First-principles data

formula; space group; case; theory; strain energy E_s [meV per atom]; mean biaxial stress (tension positive) [GPa]
Ti3Mo2Si2C7; R3m; -2.25% biaxial strain in the (0001) plane, other dimensions held; SevenNet-0 (machine-learned potential); 15.36; -9.318